crystal & symmetry & case & functional & remark & result \\
\hline
CdPbTe$_2$(11$\bar{2}$0) & R$\bar{3}$m & 11.2 Å film & r2SCAN+rVV10 & - & surface energy per unit area 0.51 J m⁻² \\
ScAlO$_3$ (scandium aluminate) & R3c & neutral O vacancy defect (Vac$_\text{O}$), 40-atom cell, from the pure elements & LAK & doubtful: it includes the strain energy of another functional's geometry & energy of formation 7.10 eV \\
SnNaP(11$\bar{2}$0) & P6$_3$mc & 9.8 Å film & PBE0@PBE & - & ionization energy 4.39 eV \\
ordered Sc$_{0.25}$Al$_{0.75}$N & Pmm2 & neutral N vacancy defect (Vac$_\text{N}$) (next to 2 Al and 2 Sc), 32-atom cell, from the pure elements & DFT (PBE) & - & energy of formation 4.29 eV \\